First-principles data

- orthorhombic SrAgAuGa$_2$ (Imm2): r2SCAN meta-GGA field gradient Vzz (Au) 20.4 ×10²¹ V/m², field gradient's asymmetry (Au) 0.20, quadrupole coupling size (Au) 270 MHz, highest NQR line (Au) 136 MHz
- tetragonal BaMgIrSi (P4/nmm), iridium-193 Mössbauer spectra: r2SCAN meta-GGA quadrupole splitting (Ir) 2.05 mm/s, field gradient Vzz (Ir) 13.3 ×10²¹ V/m², field gradient's asymmetry (Ir) 0.00
- orthorhombic Cu$_3$InO$_6$ (Cmmm): r2SCAN meta-GGA Neel temperature 95 K, mean field temperature 135 K, Curie Weiss temperature -189 K, magnon bandwidth 72 meV, fastest magnon speed 33 km/s, slowest magnon speed 12 km/s
- monoclinic Pd$_2$PtAg$_2$Au$_2$ (C2/m), gold-197 Mössbauer spectra: r2SCAN meta-GGA quadrupole splitting (Au) -0.55 mm/s, field gradient Vzz (Au) -5.20 ×10²¹ V/m², field gradient's asymmetry (Au) 0.17
- tetragonal BaHgPa$_2$O$_7$ (I$\bar{4}$m2): r2SCAN meta-GGA field gradient Vzz (Hg) 33.8 ×10²¹ V/m², field gradient's asymmetry (Hg) 0.00
- C15 CePt$_2$: r2SCANh spin moment of Ce 1.01 μB
- tetragonal CrNi$_6$Cu (P4/mmm): r2SCAN + SOC orbital moments (spins along c, Cr) 0.013 μB, orbital moments (spins along c, Cu) 0.000 μB, orbital moments (spins along a, Cr) 0.005 μB, orbital moments (spins along a, Cu) 0.002 μB
- rhombohedral Sb$_2$TeSe$_2$ (R$\bar{3}$m), mobile electrons: r2SCAN + SOC (remark: The undoped crystal's own electrons and holes change the coefficient by 10 μV/K or more up to 10¹⁸ per cm³ at 600 K and up to 10¹⁹ at 900 K, and the second set's often at heavier doping and lower temperature too. Those values hang on the gap, and on giving electrons and holes the same relaxation time. r2SCAN usually makes a gap too narrow. HSE06 gives these bands a gap of 0.50 eV) Seebeck coefficient at 300 K (doping 1e+19 per cm³) -212 μV/K, Seebeck coefficient at 300 K (doping 1e+20 per cm³) -90 μV/K